DFT results

Cs2NaLi5S4 (Cm) by DFT (r2SCAN) → magnetic moment per atom 0.00 μB/atom
monoclinic LaBiOS2 by r²SCAN+rVV10 → magnetic moment per atom 0.00 μB/atom
tetragonal ReAl (P4/nmm) by r²SCAN+rVV10 → magnetic moment per atom 0.00 μB/atom
AuICl2 (R3m) by r²SCAN+D4 → magnetic moment per atom 0.00 μB/atom
rhombohedral YScTe3 (R3m) by optB86b-vdW → magnetic moment per atom 0.00 μB/atom
LaScS2 (R-3m) by DFT (r2SCAN) → magnetic moment per atom 0.00 μB/atom
rhombohedral Ba2Ga2Se (R-3m) by r²SCAN+rVV10 → magnetic moment per atom 0.00 μB/atom
tetragonal Zn2SeBr2 (P-4m2) by HSE06+D3 → magnetic moment per atom 0.00 μB/atom
orthorhombic cadmium monouranate (CdUO4) (Cmmm) by r²SCAN+D4 → magnetic moment per atom 0.00 μB/atom
LiMgAgZn (F-43m) by DFT (r2SCAN) → magnetic moment per atom 0.00 μB/atom
tetragonal MgMnGe (P4/nmm) by r²SCAN+rVV10 → magnetic moment per atom 0.00 μB/atom
rhombohedral LuAgTe2 (R-3m) by r²SCAN+rVV10 → magnetic moment per atom 0.00 μB/atom
tetragonal BaAg2Sb2 (I4/mmm) by DFT (r2SCAN) → magnetic moment per atom 0.00 μB/atom
trigonal Te4S (P3221) by DFT (r2SCAN) → magnetic moment per atom 0.00 μB/atom
monoclinic Ga2GeS5 (C2) by DFT (r2SCAN) → magnetic moment per atom 0.00 μB/atom
tetragonal LaRh2Si2 (I4/mmm) by r²SCAN+rVV10 → magnetic moment per atom 0.00 μB/atom
laurionite (lead hydroxide chloride) by DFT (r2SCAN) → magnetic moment per atom 0.00 μB/atom
trigonal TlAgMg2Te3 (P3m1) by DFT (r2SCAN) → magnetic moment per atom 0.00 μB/atom
tetragonal calcium nitride fluoride (Ca2NF) (I41/amd) by r²SCAN+rVV10 → magnetic moment per atom 0.00 μB/atom
rhombohedral Li2ZrTeO6 (R-3) by DFT (r2SCAN) → magnetic moment per atom 0.00 μB/atom
orthorhombic potassium metatitanate (K2TiO3) (Pna21) by r²SCAN+rVV10 → magnetic moment per atom 0.00 μB/atom
RbTaWO6 (P41) by DFT (r2SCAN) → magnetic moment per atom 0.00 μB/atom
hexagonal CaAgBi (P-62m) by DFT (r2SCAN) → magnetic moment per atom 0.00 μB/atom
tetragonal NaPoI (P4/nmm) by DFT (PBE) → magnetic moment per atom 0.00 μB/atom